GGA-PBE gives cubic cesium iodide (CsI) (space group Pm-3m) (using the CsBr cell parameters) a static permittivity of 6.3. Measurements on unstrained CsI (Pm-3m) find a static permittivity of 6.54 (290 K).
DFT-LDA predicts that rhombohedral potassium rubidium tin oxide (KRbSn2O3) (space group R-3m) (remark: doubtful) has a static permittivity of 12.5.